DFT results

Al on Zr's site next to Y on Zr's site in monoclinic ZrO2 in P21/c (charge -1, spin 1/2, about C1 symmetry, nucleus: O with 3 Zr at 2.11 to 2.17 Å and 1 O at 2.18 Å, 2.18 Å from the atom with the most spin) was studied in r2SCAN on HSE06 geometries (remark: this charge is never the stable one; in a test radical the isotropic part was over 25% off the all-electron value), where its isotropic ¹⁷O hyperfine coupling a equals -86.0 MHz and its axial ¹⁷O hyperfine coupling b (A∥ = a + 2b) equals -66.9 MHz. Within DD-PBE0 on HSE06 geometries, a Se(O) center in monoclinic HfO2 (charge +3, spin 1/2, on the O site with 3 Hf at a mean 2.08 Å, about C1 symmetry, nucleus: O with 4 Hf at 2.12 to 2.39 Å, 3.14 Å from the atom with the most spin) (remark: this charge is never the stable one) is found to have an isotropic ¹⁷O hyperfine coupling a of -6.41 MHz, an axial ¹⁷O hyperfine coupling b (A∥ = a + 2b) of -4.41 MHz, a quadrupole coupling eQVzz/h of ¹⁷O of -0.72 MHz and a net spin on the atom (in its Voronoi cell) of 0.033 electrons. Within r2SCAN on HSE06 geometries, a H(i)-Zr(Al) pair in sapphire (Al2O3) (charge -1, spin 1/2, about C1 symmetry, nucleus: O with 4 Al at 1.85 to 1.99 Å, 3.21 Å from the atom with the most spin) (remark: in a test radical the isotropic part was over 25% off the all-electron value) is found to have an isotropic ¹⁷O hyperfine coupling a of -8.17 MHz and an axial ¹⁷O hyperfine coupling b (A∥ = a + 2b) of -1.07 MHz. A V(O)-Cu(Zn) pair in wurtzite ZnO (charge 0, spin 1/2, about Cs symmetry, nucleus: O with 1 Cu at 1.95 Å and 3 Zn at 1.97 to 2.00 Å, 1.95 Å from the atom with the most spin, mean of 2 alike) was studied in PBEsol on HSE06 geometries (remark: this charge is never the stable one; not a gapped ground state in this method), where its isotropic ¹⁷O hyperfine coupling a equals -8.23 MHz, its axial ¹⁷O hyperfine coupling b (A∥ = a + 2b) equals -8.10 MHz, its quadrupole coupling eQVzz/h of ¹⁷O equals -1.03 MHz and its net spin on the atom (in its Voronoi cell) equals 0.061 electrons. Within HSE, a V(O)-Y(Zr) pair in HfZrO4 in Pc, #7 (polar orthorhombic phase, Hf and Zr in alternate (001) planes, charge +2, spin 1/2, on the O site with 1 Hf and 2 Zr at a mean 2.11 Å, about C1 symmetry, nucleus: O with 2 Hf at 2.06 to 2.34 Å, 1 Zr at 2.18 Å and 1 O at 2.30 Å, 2.3 Å from the atom with the most spin) is found to have an isotropic ¹⁷O hyperfine coupling a of -46.5 MHz, an axial ¹⁷O hyperfine coupling b (A∥ = a + 2b) of -61.2 MHz, a quadrupole coupling eQVzz/h of ¹⁷O of -6.10 MHz, a field-gradient asymmetry η of 0.30, a net spin on the atom (in its Voronoi cell) of 0.378 electrons and a net s spin on the atom (in its PAW sphere) of 0.008 electrons. A Pt(Ga) center in monoclinic Ga2O3 (charge 0, spin 1/2, on the Ga site with 6 O at a mean 2.00 Å, about C1 symmetry, nucleus: O with 2 Ga at 1.84 to 1.95 Å and 1 Pt at 2.02 Å, 2.02 Å from the atom with the most spin) was studied in HSE, where its isotropic ¹⁷O hyperfine coupling a equals -12.3 MHz, its axial ¹⁷O hyperfine coupling b (A∥ = a + 2b) equals -3.03 MHz, its quadrupole coupling eQVzz/h of ¹⁷O equals 6.97 MHz, its field-gradient asymmetry η equals 0.52, its net spin on the atom (in its Voronoi cell) equals 0.015 electrons and its net s spin on the atom (in its PAW sphere) equals 0.001 electrons. A V(O)-Ga(Mg) pair in periclase (MgO) (charge 0, spin 1/2, about C4v symmetry, nucleus: O with 6 Mg at 2.10 to 2.12 Å, 3.5 Å from the atom with the most spin, mean of 4 alike) was studied in DD-PBE0 on HSE06 geometries, where its isotropic ¹⁷O hyperfine coupling a equals -4.48 MHz, its axial ¹⁷O hyperfine coupling b (A∥ = a + 2b) equals -0.92 MHz, its quadrupole coupling eQVzz/h of ¹⁷O equals -0.36 MHz and its net spin on the atom (in its Voronoi cell) equals 0.006 electrons. Hf on Si's site next to interstitial Cu in alpha-quartz SiO2 in P3221 (charge 0, spin 1/2, about C1 symmetry, nucleus: O with 1 Si at 1.59 Å and 1 Hf at 1.98 Å, 2.64 Å from the atom with the most spin) was studied in DD-PBE0 on HSE06 geometries (remark: this charge is never the stable one), where its isotropic ¹⁷O hyperfine coupling a equals -41.9 MHz, its axial ¹⁷O hyperfine coupling b (A∥ = a + 2b) equals -13.3 MHz, its quadrupole coupling eQVzz/h of ¹⁷O equals -2.91 MHz and its net spin on the atom (in its Voronoi cell) equals 0.097 electrons. Within PBEsol on HSE06 geometries, a Ti(Hf)-La(Hf) pair in zircon-type HfSiO4 (charge +1, spin 1, about C1 symmetry, nucleus: O with 1 Si at 1.65 Å and 2 Hf at 2.15 to 2.30 Å, 2.23 Å from the atom with the most spin) is found to have an isotropic ¹⁷O hyperfine coupling a of -17.6 MHz, an axial ¹⁷O hyperfine coupling b (A∥ = a + 2b) of -23.7 MHz, a quadrupole coupling eQVzz/h of ¹⁷O of 3.26 MHz and a net spin on the atom (in its Voronoi cell) of 0.295 electrons.